Simulation summary

formula, space group, functional, remark, formation energy [eV/atom]
TiPt2Ge3, Pm, r2SCAN+SOC, doubtful: it includes the strain energy of another functional's geometry, -0.42
ordered CsTa0.5Nb0.5O3, "Amm2, #38", PBEsol, -, -2.50
HfV2S4Se2, "P-3m1, #164", rVV10, -, -1.07
ordered NaTa0.5Nb2.5O8, "P1, #1", r2SCAN, -, -2.87
Cs2Mg2SbBi, "P4mm, #99", r2SCAN, -, -0.68
MgIn2P2, "P6_3/mmc, #194", PET-OMat-S (machine-learned potential), -, -0.28
Ca2MgN6C6O6, "R-3, #148", MACE-MPA-0 (machine-learned potential), -, -1.30
MgTaRu2, "Fm-3m, #225", LDA, -, -0.31
SnSi3Ge3C, Cm, BEEF-vdW, -, 0.31
Hf3BC3, "P4/mmm, #123", BLYP, -, -0.87
Hf3NiN, Cmcm, AM05, -, -1.13
Mg2CuIn, "Cmmm, #65", PBEsol, -, 0.00